[r²SCAN] CuAu4Si (P4/mmm): L* = 88, colour parameter a* = 2, CIE 1976 b* coordinate = 9, C* = 10
[r²SCAN] triclinic Pt2Cu3Zn6 (P1): L* = 84, colour parameter a* = 4, CIE 1976 b* coordinate = 10, C* = 11
[r²SCAN] orthorhombic CaCoGa4 (Pmma): L* = 82, colour parameter a* = 0.00, CIE 1976 b* coordinate = 3, C* = 3
[r²SCAN] orthorhombic Y2Au3Si (Fmmm): L* = 76, colour parameter a* = 0.00, CIE 1976 b* coordinate = 13, C* = 13
[r2SCAN+rVV10] tetragonal AsTe (I4/mmm): L* = 90, colour parameter a* = 2, CIE 1976 b* coordinate = 1, C* = 3
[r²SCAN] tetragonal Ca2LaSnN (P4/mmm): L* = 67, colour parameter a* = 1, CIE 1976 b* coordinate = -3, C* = 3
[r2SCAN+rVV10] tetragonal Y5IrTe4 (I4/mmm): L* = 59, colour parameter a* = -4, CIE 1976 b* coordinate = -8, C* = 9
[r²SCAN] tetragonal Ti2VRu3 (P4/mmm): L* = 84, colour parameter a* = -4, CIE 1976 b* coordinate = 0.00, C* = 4
[r2SCAN+rVV10] orthorhombic Ca3Bi4 (Cmcm): L* = 77, colour parameter a* = -2, CIE 1976 b* coordinate = 2, C* = 3
[r²SCAN] monoclinic LaMg11Pt (C2/m): L* = 88, colour parameter a* = 0.00, CIE 1976 b* coordinate = 4, C* = 4
[r²SCAN] hexagonal YbMnGe (P-62m): L* = 76, colour parameter a* = -1, CIE 1976 b* coordinate = 2, C* = 3
[r²SCAN] Pr2MoC2 (P42/mnm): L* = 73, colour parameter a* = 2, CIE 1976 b* coordinate = 1, C* = 3
[r²SCAN] orthorhombic BaYCuSi3 (Fmmm): L* = 72, colour parameter a* = 0.00, CIE 1976 b* coordinate = -1, C* = 2
[r²SCAN] tetragonal Pd2Pt6Ga (P42/mnm): L* = 86, colour parameter a* = 1, CIE 1976 b* coordinate = 4, C* = 4
[r²SCAN] tetragonal Sr2Pt3Ga4Al (P-4m2): L* = 81, colour parameter a* = 3, CIE 1976 b* coordinate = 4, C* = 5
[r²SCAN] Zr3CoGa5 (P-62m): L* = 78, colour parameter a* = 2, CIE 1976 b* coordinate = 4, C* = 5
[r²SCAN] tetragonal PdCu4Al2 (I4/mmm): L* = 85, colour parameter a* = 3, CIE 1976 b* coordinate = 19, C* = 20
[r²SCAN] FeCu4Zn5 (P4/mmm): L* = 84, colour parameter a* = 1, CIE 1976 b* coordinate = 13, C* = 13
[r²SCAN] ScTaIr6 (P4/mmm): L* = 77, colour parameter a* = 1, CIE 1976 b* coordinate = -6, C* = 6
[r²SCAN] orthorhombic Ca2IrCuAl (Imm2): L* = 76, colour parameter a* = 2, CIE 1976 b* coordinate = 4, C* = 4
[r²SCAN] V2Rh3Ir3 (P-6m2): L* = 87, colour parameter a* = -1, CIE 1976 b* coordinate = -1, C* = 2
[r²SCAN] CaNiC2 (Amm2): L* = 70, colour parameter a* = -2, CIE 1976 b* coordinate = 7, C* = 7
[r²SCAN] tetragonal ZrCo2Al5 (I4/mmm): L* = 74, colour parameter a* = -1, CIE 1976 b* coordinate = 2, C* = 2
[r²SCAN] tetragonal BaPdAuSn2 (P4/nmm): L* = 78, colour parameter a* = 5, CIE 1976 b* coordinate = 12, C* = 13